HSE06 ΔSCF on r2SCAN+rVV10 geometries gives a surface Hf atom (bonded to 4 O and 2 F, and to As of the adsorbate; 1.0 Å below the adsorbate-free surface's top heavy atom) beside intact adsorbed AsH3 on fluorinated monoclinic HfO2(001), with 7.6 bridging F per nm² (coverage 0.95 per nm²) (remark: its lab check passed, but had no case like this; one of several forms of this termination; the surface is metastable, as it has a lower form; its calibration, in a metal, may not carry over; less sure for a transition metal in a compound) a core-level Hf 4f7/2 binding energy (from the vacuum level of the adsorbate-free surface, calibrated to one measured line) of 22.59 eV.